DFT results

formula & symmetry & functional & mean Bader charge (Fe) [e] & mean Bader charge (Pd) [e] & mean Bader charge (Sn) [e] \\
\hline
FePd12Sn3 & P4/mmm, no. 123 & r2SCAN meta-GGA & 0.86 & -0.29 & 0.87 \\